Calculated properties

formula & symmetry & system & functional & remark & result & experimental value \\
\hline
CS$_{14}$ & R$\bar{3}$m, No. 166 & at 0.5 GPa & DFT (LDA) & - & hole mass (harmonic mean over directions) 2.757 m_e & - \\
Mn-Fe compound Mn$_{3}$Fe & P6$_{3}$/mmc, No. 194 & - & vdW-DF-cx & - & density of states within about 0.2 eV of the Fermi level 1.254 states/eV per atom & - \\
iridium chromium bismuth oxide IrCr$_{2}$BiO$_{8}$ & Cmmm, No. 65 & - & MVS & doubtful & magnetic moment 0.33 μB per atom & - \\
Pt-Cu compound PtCu$_{3}$ & P4/nmm, No. 129 & (001) in-plane biaxial strain of +1.2% & TM & - & density of states within about 0.2 eV of the Fermi level 0.492 states/eV per atom & - \\
Ag-In-Sn compound Ag$_{4}$In$_{3}$Sn$_{3}$ & P2/c, No. 13 & constrained to the Ni$_{4}$In$_{3}$Sn$_{3}$ lattice & DFT-HSE06 & - & calculated band gap 0.00 eV & - \\
Ru-Ag-Cu-Ni compound Ru$_{6}$Ag$_{6}$CuNi$_{3}$ & Fmm2, No. 42 & +4.5% [001]/[100] shear strain & DFT-PBEsol & - & density of states within about 0.4 eV of the Fermi level 1.042 states/eV per atom; energy relative to the unstrained cell 4.929 meV/atom; shear stress 2.480 GPa & - \\
hafnium titanium tantalum silicide Hf$_{3}$TiTa$_{4}$Si$_{4}$ & Amm2, No. 38 & [010] axis strained uniaxially by -3% & DFT-PBEsol & - & volume 16.8 Å³ per atom & - \\
ordered Sn$_{0.25}$Ge$_{0.75}$Te & Pmmm, No. 47 & at 2 GPa & MACE-MPA-0 (machine-learned potential) & - & volume 27.3 Å³ per atom & - \\
rock-salt PbSe & Fm-3m & at 2 GPa & B3PW91 & - & calculated smallest direct gap 1.098 eV & PbSe (rocksalt, Fm-3m) at ambient pressure: smallest direct gap 0.29 eV (300 K) \\
La-Pd-Rh compound La$_{4}$Pd$_{3}$Rh & P$\bar{1}$, No. 2 & P1 ordering, 50% unlike pairs & DFT-HSE06 & doubtful: it includes the strain energy of another functional's geometry & energy relative to the Cm order -1.976 meV/atom & - \\
Mn-In-Al compound Mn$_{5}$In$_{2}$Al & I4/mmm, No. 139 & - & DFT-r2SCAN & doubtful: it relaxed to a cell whose proportions differ from the given one's by over 8% & volume 16.6 Å³ per atom & - \\
barium bismuth indium oxide BaBi$_{2}$In$_{2}$O$_{7}$ & R32, No. 155 & - & MACE-MPA-0 (machine-learned potential) & - & formation energy -1.66 eV per atom & - \\
M'-lutetium orthotantalate & P2/c, No. 13 & - & DFT-HSE06 & doubtful: the result may have an error that comes from the set-up or the analysis & onset of strong absorption (10 per μm) 6.204 eV; reflectance at 589 nm 12.38 %; refractive index at 589 nm 2.086; refractive index at 193 nm 3.010; extinction coefficient at 193 nm 0.371 & - \\
double perovskite Cs$_{2}$CuBiCl$_{6}$ & - & - & DFT-PBEsol & - & density 4.474 g/cm³; mean distance to the nearest neighbour 2.733 Å; lattice constant a 10.37 Å; mean distance from the Bi site to its 4 nearest neighbours 2.716 Å & - \\
Zr-Pt compound ZrPt$_{7}$ & Fm$\bar{3}$m, No. 225 & [111] axis strained uniaxially by +3% & DFT-PBEsol & - & volume 15.7 Å³ per atom & - \\
Ir3Rh3Pt2Al8 & Fmm2 & Fmm2 order with 43% unlike pairs & DFT-HSE06 & doubtful: it includes the strain energy of another functional's geometry & formation energy -1.20 eV per atom & - \\